First-principles data

We ran RPBE on aluminum nitride (AlN) (space group #186) (WZ, [10-11] tension, other σij = 0) and found that its true stress σ at a tensile strain of 1% is 2.81 GPa, its true stress σ at a tensile strain of 2.5% is 7.01 GPa, its true stress σ at a tensile strain of 5% is 13.9 GPa, its true stress σ at a tensile strain of 7.5% is 20.3 GPa, its true stress σ at a tensile strain of 10% is 26.2 GPa and its true stress σ at a tensile strain of 12.5% is 31.4 GPa.

We ran RPBE on TiSi2 (space group Fddd) (C54 structure, axes b < a < c, in tension along [010], other stresses relaxed) and found that its true stress σ at a tensile strain of 15% is 24.3 GPa, its true stress σ at a tensile strain of 17.5% is 25.2 GPa, its true stress σ at a tensile strain of 20% is 25.3 GPa and its true stress σ at a tensile strain of 22.5% is 24.7 GPa.

We ran RPBE on ordered C-for-Si substitution (1 per 16 Si sites) in silicon (Si) (space group #227) (neutral Si15C supercell, space group F-43m, uniaxial tension along [111], all other stress components relaxed) (remark: the structure may change to another form before the highest stress) and found that its true stress σ at a tensile strain of 22.5% is 14.3 GPa and its true stress σ at a tensile strain of 25% is 13.4 GPa.

We ran DFT-PBEsol on an ordered alloy with Sc on 1 of 6 Ga sites in GaN (space group P63mc) (wurtzite structure, neutral Ga5ScN6 cell of symmetry P31m, in tension along [0001], other stresses relaxed) and found that its true stress σ at a tensile strain of 14.3% is 29.3 GPa, its true stress σ at a tensile strain of 15% is 29.3 GPa, its true stress σ at a tensile strain of 15.6% is 29.0 GPa, its true stress σ at a tensile strain of 16.2% is 27.4 GPa and its true stress σ at a tensile strain of 17.5% is 4.38 GPa.